DFT results

compound	symmetry	system	theory	remark	result
H_i near the a-La₂O₃/a-HfO₂ interface	-	2.6 Å from interface 1 on the amorphous HfO₂ side, bonded to 1 O when charged +1 and to 1 Hf + 2 La when charged -1, EF at the valence-band top of amorphous La₂O₃, relative to molecular H₂	HISS	one site in one model; not converged with the cell's size; not checked against measurements	E_f (q = +1) -3.01 eV
monoclinic (P21/c) Hf0.5Zr0.5O2 with Sc on 3.12% of the cation sites and F on 1.56% of the anion sites	-	stress-free, one quasi-random Zr16Hf15ScO63F cell	r2SCAN+rVV10	-	effective coordination number of O 3.5; average bond length lav of O 2.134 Å; effective coordination number of F 2.9; average bond length lav of F 2.188 Å
transition state for the insertion reaction MoBr₄ + SiF₂ → Mo(SiBrF₂)Br₃ in the gas phase	-	step 2 of the 2-step triplet mechanism	ωB97X-D3(BJ)	-	modulus of the imaginary frequency ω‡ 22 1/cm; Hirshfeld fragment charge (first reactant) -0.01 e; total spin population on the atoms of the first reactant 1.92
amorphous multicomponent oxide with In, Ga and Zn cations in a mole ratio of 2:1:3	-	hydroxyl's O at interstitial H (charge +1)	r2SCAN with half a core hole	such values missed their lab check; a learned potential made the glass; some sites include a lasting rearrangement of the glass	1σ of the O K-edge XANES centroid (N = 29 sites) 0.27 eV; E_centroid (O K-edge XAS, 528–548 eV, 1 eV broadening, calibrated to expt. ZnO peak, avg. of the 8 sites bonded to 2 In + 1 Zn) 539.81 eV; O K-edge XAS centroid (528–548 eV, 1 eV broadening, calibrated to the measured ZnO peak, averaged over the 3 O sites bonded to 3 In) 539.84 eV; site-averaged O K-edge XANES centroid for O coordinated by 1 In + 1 Ga + 1 Zn (5 sites, range 528–548 eV, broadening 1 eV, aligned to the experimental ZnO peak) 540.11 eV; E_centroid (O K-edge XAS, 528–548 eV, 1 eV broadening, calibrated to expt. ZnO peak, avg. of the 5 sites bonded to 1 In + 2 Zn) 540.16 eV; O K-edge XAS centroid (528–548 eV, 1 eV broadening, calibrated to the measured ZnO peak, averaged over the 5 O sites bonded to 3 Zn) 540.23 eV
Sc-doped GaSb (F-43m, 5.5×10²⁰ cm⁻³, 3.12% of Ga sites substituted)	-	periodically repeated neutral impurity, at the pure host's r2SCAN+rVV10 lattice constants, SOC not included	TASK on r2SCAN geometries	not checked against measurements	doped-to-undoped conduction band velocity ratio at the filling level for one electron per dopant, corrected for supercell band folding 0.88; unfolded conduction-band spectral weight at the Fermi level expected for one electron per dopant 80 %; Sc-derived fraction of the conduction band (CB) at the nominal Fermi level for one electron per impurity 7.3 %; pre-doping CB weight on the replaced atom at EF for 1 e⁻ per dopant 1.5 %
w-aluminum nitride	-	C-Sc pair (C_N–Sc_Al), charge 0, spin 1/2, about C3v symmetry, nucleus: N with 4 Al at 1.88 to 1.90 Å, 3.16 Å from the atom with the most spin, mean of 6 alike	r2SCAN on HSE06 geometries	-	¹⁴N nuclear quadrupole coupling constant -0.28 MHz; Voronoi atomic spin population ρ 0.000 electrons
amorphous W₅₀Si₂₀N₃₀ with one W atom replaced by Y	-	averaged over the different sites	PBEsol on r2SCAN geometries	not checked against measurements; a learned potential made the glass; the glass settled further at some sites; some hops differ from the host atom's; sites were chosen for an easy hop of the host's atom	defect-pair binding energy with a neighbouring V_W (positive: attractive, negative: repulsive) 1.39 eV
IGZO	P2/m	N-Zn pair (N_O–Zn_Ga), cation-ordered structure, O site coordinated by 2 Ga + 2 Zn, average distance 1.99 Å, total magnetic moment 2 μB for q = +2 and 1 μB for q = +1, metastable configuration for q = +1	DD-r2SCAN + one-dimensional multiphonon theory with HSE06 coupling	one charge is never the lowest (negative U); depends on where the coupling is taken; such values missed their lab check badly, and real capture can be far faster	direct nonradiative multiphonon hole capture cross section at T = 300 K, initial charge state +1 1.5e-23 cm²
RuCp2 adsorbed on bare Ti(0001)	-	coverage 0.84 per nm², intact	vdW-DF2	partly dissociated, with a bond stretched by over 18%	min. d(Ru–Ti), adsorbate Ru to surface Ti 2.30 Å
wurtzite ZnO(10-10) with a hydroxylated surface: terminal OH 3.0 nm⁻², bridging OH 3.0 nm⁻², H₂O 3.0 nm⁻²	-	reaction O-H* + Si2Cl6 → O-Si(SiCl3)Cl2* + HCl (first ligand exchange; SiCl3 = trichlorosilyl), 1.34 nm² simulation cell	r2SCAN+rVV10	-	bond distance of the new Si-O bond in the product state 1.59 Å
O penetration into Pt(111)	-	14.8 oxygen adatoms per square nanometer (7 per cell), all left on the surface but the most weakly bound, which moves from its best surface site to its best buried site no deeper than 2.15 Å	rev-vdW-DF2	not checked against measurements; metastable, as a structure with a displaced host atom lies over 1 eV lower; the saddle leads to a state with a displaced host atom; not the effective barrier, as the route passes a lower minimum that would trap the atom	transition-state energy relative to the initial state, excluding zero-point energy 0.36 eV
Pd diffusion in bulk fcc Rh	-	-	r2SCAN meta-GGA	this method missed its lab check	Q (formation + migration) 3.57 eV
dinickel silicide	Pnma	Ni-site Os (Os_Ni), lowest-energy inequivalent site, rich limits bounded by the elemental phases or spontaneous vacancy formation, competing compounds not considered	PBEsol on r2SCAN geometries	not checked against measurements	Os impurity formation energy in the Ni-rich limit, referenced to bulk Os 0.86 eV; Os impurity formation energy in the Si-rich limit, referenced to bulk Os -0.08 eV
dissociation of adsorbed cyclo[C(CH₂CH₃)(SiI₂)CHCHCHCH] into adsorbed EtCp and adsorbed SiI₂ on Ni/Si-terminated NiSi(010), with axes b < a < c	-	-	RPBE//rev-vdW-DF2	not checked against measurements; may include a sideways shift of the top layer, which this method favours	reaction energy for separately adsorbed reactants and products -0.55 eV
single Pd atom adsorbed at an A-type, square-microfaceted step of Cu(111)	-	-	transition-state theory on PBEsol with r2SCAN+rVV10's prefactor	the same calculation in r2SCAN+rVV10 missed its lab check on barriers; the prefactor is assumed, and may be tenfold off	kex,down per path (T = 25 °C) 3.1e+07 s⁻¹; kex,down per path (T = 100 °C) 2.9e+08 s⁻¹; kex,down per path (T = 250 °C) 3.5e+09 s⁻¹; kex,down per path (T = 400 °C) 1.4e+10 s⁻¹
aqueous cleavage of the Si-O bond of SiH(SiH3)2-OH (a cluster model of silicon) by OH⁻	-	3 additional explicit H₂O, etchant at 1 mol L⁻¹, associative reaction path	r2SCAN-D4/SMD//B3LYP-D4	this method missed its lab check	ΔG of the reactant complex vs. separated reactants (25 °C) -18.6 kJ mol⁻¹; activation free energy from the separated reactants to the first transition state (Si–O bond formation) at 25 °C 31.9 kJ mol⁻¹; G_rel of the intermediate (adduct, 25 °C, separated reactants as reference) 17.1 kJ mol⁻¹; free energy of the second transition state (Si–O bond breaking and hydrogen transfer) with respect to the isolated reactants at 25 °C 34.4 kJ mol⁻¹; Gibbs free energy of the product complex relative to the separated reactants at 25 °C -19.3 kJ mol⁻¹
3C-SiC (space group F-43m) with 1.56% of the Si atoms replaced by Tl (7.6×10²⁰ cm⁻³)	-	neutral dopants arranged periodically, fixed undoped r2SCAN cell, without spin-orbit interaction	r2SCAN meta-GGA	not checked against measurements; its carriers are neither clearly free nor bound	total magnetic moment per dopant 0.97 μB; spin magnetic moment at the Tl site 0.07 μB; spin moment on the atoms adjacent to Tl 0.27 μB
hafnium oxide	Pca2₁	Hf-site Fe (Fe_Hf), each chemical potential set to the energy per atom of the pure element	rev-vdW-DF2 with HSE06 band edges	not checked against measurements	E_form (EF at midgap) 7.10 eV; most stable charge state with the Fermi level at midgap -1 e
a-Si₃N₄ with 4.3 NH₂/nm² and 4.3 NH/nm²	-	etch step (*N)2SiF2 + HF(g) + NH3(g) → (*N)SiF3 + *NH + NH3(g) (HF breaking the Si-N back bond, with NH3 as the proton's relay; once the site has reacted with 1 HF), Si center, neighbors before reaction F (1.59 Å), F (1.60 Å), N (1.71 Å) and N (1.73 Å), scission of the 1.71 Å bond, 1.16 nm² cell	rev-vdW-DF2//r2SCAN+rVV10	r2SCAN+rVV10 missed its lab check on barriers; a lower path may exist; its edge-sharing tetrahedra may be unusually reactive; one patch of a glass that a learned potential made; one site of one small amorphous model; the surface is metastable, as it has a lower form	energy barrier from the adsorbed reactants to the transition state 1.00 eV; transition-state energy relative to the separated reactants -0.25 eV; reverse activation energy relative to the adsorbed products 0.79 eV
a Si dangling bond (backed by two Si and one O) near the interface of SiO2 on Si(001) under 1.5% biaxial compression	-	0.7 Å into the Si from interface 2, total charge 0, reaction: Si• + H2 → Si-H + H	HSE06 + transition-state theory with a kT/h prefactor	one path at one site in one model; the released atom ends up bonded, not free; this method missed its lab check	decadic logarithm of the forward rate constant in 1/s, corrected for zero-point energy, at 125 °C 9.1; decadic logarithm of the forward rate constant in 1/s, corrected for zero-point energy, at 400 °C 10.9; log10 of the ZPE-corrected reverse rate constant in s⁻¹ at 125 °C 9.5; log10 of the ZPE-corrected reverse rate constant in s⁻¹ at 400 °C 11.1
the reaction SiH3Br* → SiH3* + Br* on Mo/Si-terminated tetragonal MoSi2(110)	-	-	optB88-vdW//rev-vdW-DF2	the same calculation in rev-vdW-DF2 missed its lab check; it probably has a faster way to split	Ea from the adsorbed reactant 0.08 eV; ETS − E(gas-phase reactant) -1.62 eV
TiN(111)/orthorhombic Hf₀.₅Zr₀.₅O₂/TiN(111) stack with 5.6 additional O atoms per nm²	-	N atom (bonded to 6 Ti at 2.06 to 2.16 Å; 3.0 Å from the defect's centre; 1.1 Å into the electrode from the electrode's outer plane that the polarization points towards) at Cl on O's site (1.5 Å into the orthorhombic Hf0.5Zr0.5O2 from the electrode's outer plane that the polarization points towards) in a stack	PBEsol ΔSCF on r2SCAN geometries	atoms' shifts narrowly missed their lab check; one small model of the interface; the oxide has a head-to-head domain wall	N 1s CLS vs. the same atom with the defect absent -0.07 eV; initial-state contribution to the N 1s core-level shift relative to the same atom without the defect -0.03 eV; final-state relaxation contribution to the N 1s BE shift vs. the same atom with no defect -0.04 eV
the reaction HCOOH* → COOH* + H* on Mo(110) precovered with 7.1 CO per nm²	-	1.12 nm² cell	RPBE//rev-vdW-DF2	the barrier may be too high, as the path starts above the reactants' lowest state	Ea from the adsorbed reactant 0.04 eV; reverse barrier referenced to the products adsorbed separately 0.75 eV; coverage-induced shift of the transition-state energy from its clean-surface value, both relative to the gas phase 0.22 eV
metathesis reaction MoH₃Cl₂ + AlH₃ → MoH₄Cl + AlH₂Cl in the gas phase	-	-	r2SCAN-D4//ωB97X-D3(BJ)	not checked against measurements	heat of reaction ΔH at 298 K -7.9 kJ mol⁻¹
gas-phase dissociation Sb(SiMe3)Cl2⁻ → Sb(SiMe3)Cl⁻ + Cl	-	-	ωB97M-V//ωB97X-D3(BJ)	not checked against measurements	dissociation energy D_0 3.35 eV
diamond-cubic germanium	-	N-Si pair (N_Ge–Si_Ge), at the measured lattice, charge 0, spin 1/2, about Cs symmetry, nucleus: Ge with 4 Ge at 2.45 Å, 6.17 Å from the atom with the most spin, mean of 2 alike	DD-PBE0 on HSE06 geometries	the isotropic part lacks core polarization	isotropic ⁷³Ge hyperfine constant -8.08 MHz; uniaxial part (A∥ − A_iso)/2 of the Ge-73 hyperfine tensor -1.04 MHz
zinc-blende GaAs	F-43m	Ta on Ga's site, charge +2, no free-carrier scattering	PBEsol (partly with r2SCAN force constants) + T-matrix and Boltzmann transport	the same calculation in r2SCAN missed its lab check on dopants that give free carriers; the defect's scattering is probably a little low; from a small supercell, whose images affect the defect strongly	κ_lat(300 K) at a defect concentration of 1×10¹⁷ cm⁻³ 35.8 W/(m·K); phonon thermal conductivity at 300 K and a defect density of 1 × 10¹⁸ cm⁻³ 35.1 W/(m·K); κ_lat(300 K) at a defect concentration of 1×10¹⁹ cm⁻³ 29.9 W/(m·K); κph (T = 300 K, N_def = 1 × 10²⁰ cm⁻³) 17.1 W/(m·K); lattice thermal conductivity at 300 K for a defect concentration of 1 × 10²¹ cm⁻³ 6.53 W/(m·K)
amorphous multicomponent oxide with In, Ga and Zn cations in a mole ratio of 1:4:1	-	O atom (neighbours Ga at 1.88 Å (which has 4 O), Ga at 1.95 Å (5 O), Ga at 1.96 Å (4 O); 3.83 Å from the defect) at an O vacancy holding one H (charge +1; as H on metal; the missing O was bonded to 2 Ga and 1 Zn; nearest metals Ga at 1.7 Å, Ga at 2.2 Å, Zn at 2.7 Å, Ga at 2.9 Å and Ga at 3.5 Å)	LAK on r2SCAN geometries	such values missed their lab check; a learned potential made the glass	¹⁷O NMR quadrupolar coupling parameter C_Q 4.97 MHz; electric-field-gradient (EFG) asymmetry η 0.39
polar orthorhombic (Pca21) ZrO2 with La on 12.5% of the cation sites and compensating vacancies on 3.12% of the O sites	-	clamped to the polar phase's (001) plane at 0% biaxial strain, in its own lowest orientation, one quasi-random Zr28La4O62 cell	r2SCAN meta-GGA	not checked against measurements; the polar phase is strongly distorted; the best-oriented polar phase is strongly distorted	relative energy with respect to the ferroelectric Pca2_1 film 0.0 meV per formula unit
amorphous In-Zn-O with In:Zn = 5:1	-	In atom (bonded to 5 O; 3.92 Å from the defect) at interstitial H (charge -1; as H on metal; nearest metals In at 1.8 Å, In at 1.9 Å, In at 2.1 Å, Zn at 3.1 Å and In at 3.4 Å)	HSE06 on r2SCAN geometries	such values missed their lab check, which had only other elements; a learned potential made the glass; the structure isn't a minimum in HSE06; usually not the lowest form at this charge	QCC C_Q for In-115 -304 MHz
the reaction Al(N(CH3)2)2Cl* → Al(N(CH3)2)Cl* + N(CH3)2* on Al-terminated D023-ZrAl3(110)	-	-	rev-vdW-DF2	-	TS Al···N distance (bond cleavage) 2.85 Å; magnitude of the imaginary vibrational wavenumber at the saddle point, slab kept rigid 155 1/cm; net adsorbate charge at the transition state from Bader analysis -1.39 e; ΔZPE‡ (forward) -0.04 eV
amorphous multicomponent oxide with In, Ga and Zn cations in a mole ratio of 1:3:2	-	O atom (neighbours Ga at 1.87 Å (which has 4 O), Ga at 2.05 Å (3 O), In at 2.23 Å (6 O), In at 2.23 Å (6 O); 3.35 Å from the defect) at an O vacancy holding one H (charge -1; as H on metal; the missing O was bonded to 2 Ga and 1 Zn; nearest metals Ga at 1.6 Å, Zn at 1.7 Å, Ga at 1.9 Å, Ga at 2.9 Å and Zn at 3.4 Å)	LAK ΔSCF on r2SCAN geometries	not checked against measurements; a learned potential made the glass; it may ionize in a larger cell; metals trap two of the electrons, and in HSE06 such forms are almost never as stable as charge +1; without the cell's charged background, about 0.2 eV higher per unit of positive charge	core-electron binding energy shift ΔCEBE of O 1s from the O mean in the defect-free film -0.38 eV